Computed values

| compound | space group | method | result |
|---|---|---|---|
| TaNi2Ru | I4/mmm | r2SCAN meta-GGA | Fermi-level DOS projected onto Ta 5d orbitals (per eV per Ta atom) 0.20; Fermi-level DOS projected onto Ni 3d orbitals (per eV per Ni atom) 0.36; Fermi-level DOS projected onto Ru 4d orbitals (per eV per Ru atom) 0.54 |
| Ti5Co | Cmcm | r2SCAN meta-GGA | Fermi-level DOS projected onto Ti 3d orbitals (per eV per Ti atom) 1.03; Fermi-level DOS projected onto Co 3d orbitals (per eV per Co atom) 0.37 |
| Ti3ZnGa2 | P4/mmm | r2SCAN meta-GGA | Fermi-level DOS projected onto Ti 3d orbitals (per eV per Ti atom) 0.71; Fermi-level DOS projected onto Zn 3d orbitals (per eV per Zn atom) 0.013; Fermi-level DOS projected onto Ga 4s orbitals (per eV per Ga atom) 0.011; Fermi-level DOS projected onto Ga 4p orbitals (per eV per Ga atom) 0.14 |
| MgZrRuPt | F-43m | r2SCAN meta-GGA | Fermi-level DOS projected onto Zr 4d orbitals (per eV per Zr atom) 0.15; Fermi-level DOS projected onto Ru 4d orbitals (per eV per Ru atom) 0.16; Fermi-level DOS projected onto Pt 5d orbitals (per eV per Pt atom) 0.077 |
| TaOs3Be8 | P3m1 | r2SCAN meta-GGA | Fermi-level DOS projected onto Ta 5d orbitals (per eV per Ta atom) 0.29; Fermi-level DOS projected onto Os 5d orbitals (per eV per Os atom) 0.59 |
| Rb4PdO4 | C2/m | r2SCAN meta-GGA | Fermi-level DOS projected onto Pd 4d orbitals (per eV per Pd atom) 0.68; Fermi-level DOS projected onto O 2p orbitals (per eV per O atom) 0.41 |
| Rb3Pu2HfS6 | C2/m | r2SCAN+rVV10 | Fermi-level DOS projected onto Pu 6d orbitals (per eV per Pu atom) 0.29; Fermi-level DOS projected onto Pu 5f orbitals (per eV per Pu atom) 2.16; Fermi-level DOS projected onto Hf 5d orbitals (per eV per Hf atom) 0.66; Fermi-level DOS projected onto S 3p orbitals (per eV per S atom) 0.038 |
| Sr2Ni3GaGe4 | P-4m2 | r2SCAN meta-GGA | Fermi-level DOS projected onto Sr 4d orbitals (per eV per Sr atom) 0.30; Fermi-level DOS projected onto Ni 3d orbitals (per eV per Ni atom) 0.53; Fermi-level DOS projected onto Ga 4s orbitals (per eV per Ga atom) 0.039; Fermi-level DOS projected onto Ga 4p orbitals (per eV per Ga atom) 0.14; Fermi-level DOS projected onto Ge 4s orbitals (per eV per Ge atom) 0.042; Fermi-level DOS projected onto Ge 4p orbitals (per eV per Ge atom) 0.35 |